According to r²SCAN+rVV10, a surface Ru atom (bonded to O and 9 Ru, and to N of the adsorbate; 1.1 Å below the adsorbate-free surface's top heavy atom; one of 2 alike) beside reacted NF3 (split into FN (on Ru) and 2 × F (on Ru)) on Ru(0001) surface with a 1/4 ML p(2×2) oxygen adlayer in hcp hollow sites (at a coverage of 0.99/nm²) (remark: other products may be lower) has a bonded Ru–O distance of 2.03 angstrom, a d<sub>min</sub>(Ru–Ru) of 2.60 angstrom, a largest bond length d(Ru–Ru) of 2.84 angstrom and a substrate–adsorbate bond distance d(Ru–N) of 1.98 angstrom.